formula  symmetry  system  functional  result
InMg2AgSe4  Cm  -  r2SCAN+rVV10 with the gap of HSE06, with independent particles  highest principal refractive index at 1550 nm 2.46
AlVO4  P3121  -  r²SCAN  density 2.53 g/cm³; energy above competing phases 32 meV/atom; cohesive energy 6.10 eV/atom
tetragonal perovskite sodium tantalate  -  (101)-oriented surface  r²SCAN  surface energy 1.16 J/m²
Sc3GeN2  P63/mmc  -  r²SCAN  resistivity at 300 K of a square wire 8 nm wide in r2SCAN 40.7 μΩ cm
HfHoB4  P6/mmm  (10-12)-oriented surface  r²SCAN  surface energy 2.54 J/m²
GaNb4Se8  F-43m  -  r²SCAN  density 6.17 g/cm³; cohesive energy 4.72 eV/atom
MgZr4N5  I4/m  -  r²SCAN  volume 11.8 Å³ per atom
Zn2CdMgTe4  I-4  temperature: 300, bands: hse06, carriers: electrons, doping: 19  derived from HSE06 and from r2SCAN's bands fitted to HSE06's (with spin-orbit coupling)  calculated band gap with spin-orbit coupling 2.04 eV
D019 trititanium aluminide  -  (20-21)-oriented surface  r²SCAN  work function 4.10 eV
GaZnMn2  P4/mmm  -  r²SCAN  net magnetic moment 0.00 μB per atom
ScAsTe  Pnma  -  r²SCAN  calculated band gap 0.30 eV
Mn4BaRbAs4  P4/mmm  (001)-oriented surface  r²SCAN  work function 1.98 eV
ZnMg4O5  C2/m  -  r²SCAN  density 4.32 g/cm³; energy above competing phases 18 meV/atom; cohesive energy 4.94 eV/atom
InSc3S6  I41/amd  temperature: 300, grain: 50  Boltzmann equation in r2SCAN  mean lattice thermal conductivity at 300 K by the Boltzmann equation in r2SCAN 6.11 W/(m K); lattice thermal conductivity in its worst direction at 300 K by the Boltzmann equation in r2SCAN 5.67 W/(m K); ratio of the best direction's lattice thermal conductivity to the worst's at 300 K by the Boltzmann equation in r2SCAN 1.12; mean width of the phonons, as a share of their frequency, at 300 K by the Boltzmann equation in r2SCAN 1.14 %; share of the lattice thermal conductivity that is tunnelling between modes at 300 K by the Boltzmann equation in r2SCAN 5.74 %; mean lattice thermal conductivity in r2SCAN at 300 K in grains of 50 nm 2.3 W/(m K)
Sn3AuSe2  I4/mmm  -  r2SCAN+rVV10  formation energy -0.32 eV per atom
SrCu3Sn4O12  Im-3  -  r2SCAN+U with independent particles and r2SCAN+U's gap  spread of the onset of absorption between polarisations 0.00 eV; electronic permittivity by independent particles 4.58; absorption coefficient at 589 nm 0.00 per μm; limiting solar efficiency of a film 30 nm thick 1.82 %